## Ba4PdSi3 [Pmm2, orthorhombic]
r2SCAN results
formation enthalpy: -0.5 eV per atom

## LaCrS3 [Pnma, orthorhombic]
r2SCAN results
formation enthalpy: -1.8 eV per atom

## TlAgUSe3 [Cmcm, orthorhombic]
r²SCAN+rVV10 results
formation enthalpy: -1.0 eV per atom

## VNiAu [I4mm, tetragonal]
r2SCAN results
formation enthalpy: -0.1 eV per atom

## RhCu2Zn3 [Cmmm, orthorhombic]
r2SCAN results
formation enthalpy: -0.2 eV per atom

## NiPd2Ga8 [C2/m, monoclinic]
r2SCAN results
formation enthalpy: -0.3 eV per atom

## TiSbSe3 [Pnma, orthorhombic]
r²SCAN+rVV10 results
formation enthalpy: -0.8 eV per atom

## Sr3Mg2Sb4 [C2/m, monoclinic]
r²SCAN+rVV10 results
formation enthalpy: -1.0 eV per atom

## LaRh2Si [Cmcm, orthorhombic]
r2SCAN results
formation enthalpy: -1.1 eV per atom

## CaBe(PO4)F [P21/c, monoclinic]
r2SCAN results
formation enthalpy: -3.2 eV per atom

## BaAgAuTe2 [Cmme]
r²SCAN+rVV10 results
formation enthalpy: -0.8 eV per atom

## Sr3AuZn3 [C2/m, monoclinic]
r2SCAN results
formation enthalpy: -0.4 eV per atom

## Ca2Pt3ZnAl4 [P-4m2, tetragonal]
r2SCAN results
formation enthalpy: -0.9 eV per atom

## Ca3PbBr8 [P63mc, hexagonal]
r²SCAN+rVV10 results
formation enthalpy: -2.0 eV per atom

## NdPdGa [Pnma, orthorhombic]
r2SCAN results
formation enthalpy: -0.9 eV per atom

## YZrSbO6 [P-31c, trigonal]
r2SCAN results
formation enthalpy: -2.9 eV per atom